{"compound": "GePd2SiV2", "space_group": "#26", "system": "on the lattice of Ta2Pd2GeSi", "method": "r2SCAN", "magnetic moment [Bohr magnetons per atom]": 0.6}
{"compound": "W5Co", "space_group": "Cmmm", "system": "-2.25% uniaxial strain along [100]", "method": "EAM (force field)", "E(ε) − E(0) [meV atom⁻¹]": 8.534, "σ_uniaxial (tensile > 0) [GPa]": -7.849}
{"compound": "full-Heusler Co2GeMn", "system": "-1% biaxial strain in the (111) plane", "method": "r2SCAN", "average volume per atom [A^3/atom]": 11}
{"compound": "As2CaNi2", "space_group": "#129", "system": "-3% biaxial strain in the (001) plane", "method": "PBEsol+DMFT", "long-time d-shell moment in the paramagnet (maximum over sites) [Bohr magnetons]": 0.123, "largest instantaneous d-shell moment m_inst [Bohr magnetons]": 0.993, "quasiparticle mass renormalisation": 1.321}